{"compound": "Rh deposition on a Rh(111) substrate by thermal ALD with sequential exposures to Rh(C5H5)(1,3-C4H6) and H2", "system": "doses: 10 Pa for 2 s then 100 Pa for 10 s, with 5 s purges", "method": "a mean-field microkinetic model on optB88-vdW//rev-vdW-DF2 (worse than guessing on published processes)", "remark": "this model missed its lab check; the precursor already loosens a ligand as it lands; the model has no sink for the precursor's carbon, so any that stays limits growth; self-limited growth", "net Rh deposition per ALD cycle at 400 °C [atoms/nm²]": 1.7}
{"compound": "thermal ALD of RhSi on Si-terminated MnP-type RhSi(011) (b < a < c) using Rh(CH2CHCH2)3 followed by SiH3CH3", "system": "doses: 10 Pa for 2 s then 100 Pa for 10 s, with 5 s purges", "method": "a mean-field microkinetic model on RPBE//rev-vdW-DF2 (worse than guessing on published processes)", "remark": "this model missed its lab check; growth from the precursor alone may be false; the precursor already loosens a ligand as it lands; the model has no sink for the precursor's carbon, so any that stays limits growth; no growth of RhSi, with solid C favoured; that may be false, as this functional puts deposition too far uphill", "net Rh deposition per ALD cycle at 300 °C [atoms/nm²]": 0.15, "net Si deposition per ALD cycle at 300 °C [atoms/nm²]": 0.20}